[r2SCAN+U] MnMo2O7 [P63/m, hexagonal]: calculated least direct gap = 2.46 eV
[r2SCAN+rVV10] KMo2O4 [P-1, triclinic]: shear modulus = 51 GPa, Young's modulus = 132 GPa
[r2SCAN+rVV10] V2TcO6Cl2 [P-3m1, trigonal]: largest atomic moment = 1.42 μB, magnetisation = 0.00 T, lead of parallel spins over the best other order = -84.5 meV per magnetic atom
[r2SCAN+rVV10] NaBaAs [Pnma, orthorhombic]: net moment = 0.00 μB/atom